Simulation summary

hydroxylated monoclinic HfO2(001), with 7.6 bridging OH per nm², C atom (in C11H24HfN3; bonded to 3 H and N; C-N 1.47 Å; one of 2 alike) of reacted HfCp(NMe2)3 (turned into C11H24HfN3 (with H from the slab, on Hf and O)), coverage 0.95 per nm²; r2SCAN ΔSCF on r2SCAN+rVV10 geometries (remark: its lab check passed, but had no case like this; other products may be lower); C 1s core ionization energy (relative to the vacuum level of the surface with no adsorbate, calibrated using one experimental peak) 290.37 eV
hydroxylated wurtzite ZnO(0001) (5.6 bridging OH/nm²), C atom (in CHO; bonded to H and O, and to O of the surface) of reacted HCOOH (split into OH (on Zn) and CHO (on O and Zn)), adsorption density 0.92 nm⁻²; HSE06 ΔSCF on r2SCAN+rVV10 geometries (remark: the slab has an unscreened polarization field; the slab's own field lowers the top's lines by roughly 0.2 eV against the substrate's; other products may be lower; less sure, as electrons probably drifted into a level that the hole pulls down); C 1s core ionization energy (relative to the vacuum level of the surface with no adsorbate, calibrated using one experimental peak) 292.24 eV